DFT results

Li3AsS3Te (space group R3m) was studied in DFT (PBEsol), where its E_form equals -0.7 eV/atom.
Ca3Ga4Al2 (space group C2/m, #12) was studied in PET-MAD-S 1.6 (machine-learned potential), where its E_form equals -0.5 eV/atom.
K2FeSe2 (space group Ibam) was studied in PET-OMat-S (machine-learned potential), where its E_form equals -0.8 eV/atom.
AgCu2Al (space group Pm) was studied in PET-OMAD-S (machine-learned potential), where its E_form equals 0.0 eV/atom.
Within DFT (PBEsol), BaCu3InS4 (space group Ama2, #40) is found to have an E_form of -0.8 eV/atom.
Sc2Te2ClBr (space group Cm) was studied in r2SCAN+D3(BJ), where its E_form equals -1.7 eV/atom.
Within r2SCAN meta-GGA, Pt5Cu (space group P-6m2, #187) is found to have an E_form of 0.0 eV/atom.
TiAu8 (space group I4/mmm, #139) was studied in DFT (PBEsol), where its E_form equals -0.1 eV/atom.
Hf4TiW (space group Amm2, #38) was studied in HSE06 hybrid DFT (remark: doubtful: it includes the strain energy of another functional's geometry), where its E_form equals 0.2 eV/atom.
Within r2SCAN+rVV10, LiZrPdGa (space group P-43m, #215) (remark: doubtful: it includes the strain energy of another functional's geometry) is found to have an E_form of -0.5 eV/atom.
La3CuO6 (space group P2/m, #10) was studied in DFT (PBEsol), where its E_form equals -2.8 eV/atom.
Ni5GaSi (space group P4/mmm, #123) was studied in r2SCAN meta-GGA, where its E_form equals -0.3 eV/atom.